{"compound": "transition state for the gas-phase protolysis reaction SiBr2I2 + HI → SiBrI3 + HBr", "system": "singlet path", "method": "ωB97X-D3(BJ)", "r_H–Br (forming bond) [angstrom]": 1.55, "H–Br Mayer bond order (forming bond)": 0.66}
{"compound": "the transition state of the gas-phase protolysis BBrI2 + HI → BI3 + HBr", "system": "singlet path", "method": "ωB97X-D3(BJ)", "r_H–Br (forming bond) [angstrom]": 1.71, "H–Br Mayer bond order (forming bond)": 0.44}